Simulation summary

crystal; space group; case; theory; remark; result
Al2CoRh; Fm-3m; -; BEEF-vdW; -; E_form -0.82 eV/atom
Ca2CuPd3; R-3m; -; r2SCAN+SOC; -; mean atomic volume 18.2 A^3/atom
Pb3CdSSe3; Imm2; +1% biaxial strain in the (001) plane; DFT-HSE06; -; calculated electronic band gap 1.41 eV
AsLa2Sb; P4/mmm; -; PET-OMat-S (machine-learned potential); -; lowest optical phonon frequency at Γ (imaginary shown as negative) 61.26 cm-1
B20 NiSi; P213; -3% biaxial strain in the (001) plane, other dimensions held; DFT-HSE06; -; "D(E) averaged from about 0.2 eV below to about 0.2 eV above EF 0.195 states/eV per atom; total energy per atom referenced to zero strain 27.63 meV atom⁻¹; mean in-plane stress σ∥ (positive = tensile) -14.31 GPa"
Ti4NbC4; I4/m; -; DFT-PBEsol; -; lowest optical phonon frequency at Γ (imaginary shown as negative) 181.3 cm-1
Ag2BeGeSeTe3; P1; +1.5% biaxial strain parallel to (001); DFT-HSE06; -; "lattice parameter a 6.250 Å; unit-cell parameter b 6.349 Å; unit-cell parameter c 7.054 Å; volumetric mass density 5.728 g/cm³; average nearest-neighbor distance ⟨dNN⟩ 2.461 Å; shortest center-to-vertex distance in the Ag coordination polyhedron 2.710 Å"
Hg2MgTe4Zn; Pmm2; -; PET-MAD-S 1.6 (machine-learned potential); -; θD^el 159.5 K
AsBa; P-6m2; lattice fixed to that of BaSb; DFT-r2SCAN; -; calculated electronic band gap 0.32 eV
Ag2AsCuS4; I-42m; -; DFT-HSE06; -; mean atomic volume 21.4 A^3/atom
Ni4W; I4/mmm; -; PBEsol+SOC; -; "D(E) averaged from about 0.2 eV below to about 0.2 eV above EF 1.569 states/eV per atom; maximum spin magnetic moment on a single atom 0.437 μB; maximum magnitude of the site-projected orbital moment 0.044 μB"
BaBiAsO6; P312; -; DFT (LDA); -; mean atomic volume 14.9 A^3/atom
Ba2SeTe; R-3m; -; DFT-PBEsol; -; mean atomic volume 38.5 A^3/atom
SnHfSi2O8; C2/m; on the lattice of SnGeSi2O8; r2SCAN50; -; calculated electronic band gap 9.17 eV
Ni4Pd; I4/m; -; PBEsol+DMFT; -; calculated electronic band gap 0.00 eV
In2O7Si2; C2/m; -; vdW-DF-cx; -; E_form -2.37 eV/atom
SnTe; Pnma; -3% (100) biaxial strain, out-of-plane dimension fixed; r2SCAN+rVV10; -; "average nearest-neighbor distance ⟨dNN⟩ 2.951 Å; shortest center-to-vertex distance in the Te coordination polyhedron 2.951 Å; maximum first-shell bond length around tellurium 2.971 Å"
MgInAlO4; Imma; -; DFT-r2SCAN; -; electron effective mass 0.32 m_0
MoN6Ti4Zr; P3m1; -; DFT-HSE06; -; E_form -1.51 eV/atom
Cs3Li2Cl5; Imm2; -; DFT-PBEsol; -; E_form -1.97 eV/atom
La3Rb3S3SeTe2; Cm; -; SevenNet-0 (machine-learned potential); -; "Voigt–Reuss–Hill shear modulus 13.65 GPa; aggregate Young's modulus Y (VRH) 35.03 GPa; Poisson's ratio (Voigt–Reuss–Hill average) 0.283; longitudinal sound velocity vl (polycrystalline) 3.226 km s⁻¹; aggregate shear-wave velocity VS 1.776 km s⁻¹; θD^el 179.7 K"
SeTeZr; C2/m; uniaxially strained by +1.6% along [100]; r2SCAN+rVV10; -; "lattice parameter a 14.74 Å; unit-cell parameter b 3.887 Å; unit-cell parameter c 6.742 Å; volumetric mass density 5.710 g/cm³; average nearest-neighbor distance ⟨dNN⟩ 2.757 Å; shortest center-to-vertex distance in the Se coordination polyhedron 2.680 Å"
InO4V; Cmcm; uniaxially strained by +1.6% along [100]; DFT-PBEsol; -; static εr 9.5
Se7TaY3; Cmcm; -; DFT-HSE06; doubtful; electron effective mass 0.48 m_0